* gaseous GeCl3(NMe2)⁻, doublet, anion of: trichloro(dimethylamino)germane: ωB97X-D3(BJ) largest Cl-Ge-N angle 101 degrees
* t-phase HfO2 (space group P42/nmc), clamped to the polar phase's (111) plane at -1% biaxial strain, in its own lowest orientation: DFT (LDA) (remark: not checked against measurements) shortest edge of the pseudocubic cell 4.989 Å, middle edge of the pseudocubic cell 4.991 Å, longest edge of the pseudocubic cell 5.106 Å
* amorphous InGaZnO4 of low density (5.53 g/cm³), O atom (bonded to 3 In and 1 Zn; 3.28 Å from the defect) at interstitial H (charge +1; as a hydroxyl; nearest metals Zn at 2.5 Å, In at 2.6 Å, In at 2.6 Å, In at 2.7 Å and Ga at 2.9 Å): LAK on r2SCAN geometries (remark: such values missed their lab check; a learned potential made the glass) quadrupole coupling C_Q of ¹⁷O 3.48 MHz
* Al2O3 in the amorphous state, one Kr atom: PBE0-D3(BJ) on r2SCAN+rVV10 geometries (remark: not checked against measurements; a learned potential made the glass; in some cells the gas only turns or shifts at the saddle, or one of the path's saddles is unconfirmed, so the barrier may be too low, or a lower path may be missing, or the top is approximate, as no saddle converged) barrier to permeation (highest point of the easiest path through the glass, relative to the free gas, median over 5 cells) 6.23 eV, barrier to diffusion (highest point of the easiest path through the glass, relative to the lowest site, median over 5 cells) 4.62 eV
* dissociation of adsorbed Al(N(CH3)2)3I into adsorbed Al(N(CH3)2)3 and I on Al-terminated Al3Ti(110): r2SCAN+rVV10//rev-vdW-DF2 (remark: this method puts whole depositions too far uphill) reaction energy (each species adsorbed separately) -0.52 eV
* Si(100)-(2×1), with one Cl on each dimer atom, reaction B2H6 → B2H5* + H* (opening one of the surface's Si-Si bonds), 1.18 nm² cell: rev-vdW-DF2//r2SCAN+rVV10 (remark: r2SCAN+rVV10 missed its lab check on barriers) activation barrier (from the adsorbed state) 2.50 eV, transition-state energy (relative to the separated reactants) 2.32 eV
* Ir(111), with a quarter layer of O in fcc hollows (2×2), surface Ir atom (bonded to 9 Ir, and to Cl of the adsorbate; 1.2 Å below the adsorbate-free surface's top heavy atom; one of 2 alike) beside intact adsorbed TaCl5, coverage 0.98 per nm²: RPBE ΔSCF on r2SCAN+rVV10 geometries (remark: its lab check passed, but had no case like this; at best metastable, as a reacted form is lower; a bond of the surface opens) core-level Ir 4f7/2 binding energy (from the Fermi level, calibrated to one measured line) 60.50 eV, core-level Ir 4f7/2 binding-energy shift (relative to the substrate's own line) -0.31 eV
* amorphous Ga-Zn oxide (Ga:Zn = 1:5), Zn atom (bonded to 3 O; to 4 O without the defect; 2.41 Å from the defect) at an O vacancy holding two H (charge +2; as one H on metal and a hydroxyl; the missing O was bonded to 2 Ga and 1 Zn; nearest metals Ga at 1.4 Å, Zn at 1.9 Å, Ga at 2.3 Å, Zn at 3.6 Å and Zn at 3.6 Å): LAK on r2SCAN geometries (remark: such values missed their lab check; a learned potential made the glass; includes a lasting rearrangement of the glass) quadrupole coupling C_Q of ⁶⁷Zn 52.1 MHz
* gas-phase reaction [Ga(NEt2)]2 → 2 Ga(NEt2): ωB97M(2)//PBE0-D3(BJ) (remark: not checked against measurements) dissociation enthalpy at 298 K 79.9 kJ/mol
* amorphous In-Ga-Zn-O (In:Ga:Zn = 5:1:6), O atom (of a hydroxyl; neighbours Zn at 2.01 Å (which has 4 O), In at 2.17 Å (5 O), Zn at 2.32 Å (5 O); H at 0.990 Å; 0.99 Å from the defect) at interstitial H (charge +1; as a hydroxyl; nearest metals Zn at 2.4 Å, Zn at 2.4 Å, In at 2.5 Å, Zn at 2.8 Å and In at 2.9 Å): r2SCAN ΔSCF (remark: a learned potential made the glass; without the cell's charged background, about 0.2 eV higher per unit of positive charge) core-level O 1s binding-energy shift (relative to its element's mean in the defect-free film) 1.19 eV
* clean TiN (100) facet, inhibitor layer of isopropanol (bound by iPrOH → C3H7O* + ½ H2), 1.78 nm² cell: r2SCAN+rVV10 (remark: this method missed its lab check on layers' densities and losses; its electronic state is in doubt) reaction energy per added molecule (from 3.4 to 3.9 per nm²) -1.52 eV, reaction energy per added molecule (from 3.9 to 4.5 per nm²) -1.52 eV, reaction energy per added molecule (from 4.5 to 5 per nm²) -1.32 eV, reaction energy per added molecule (from 5 to 5.6 per nm²) -0.01 eV
* bare anatase TiO2(101), ordered monolayer of the alcohol C18H38O (R-OH → RO* + H*, R = octadecyl, H* on a surface anion), 5.17 molecules per nm², 2 per cell: rev-vdW-DF2 (remark: this kind of calculation missed its lab check; such tilts were far too large; protons moved, so the layer isn't quite the equation's product) mean tilt of the tails from the surface normal 27.5 degrees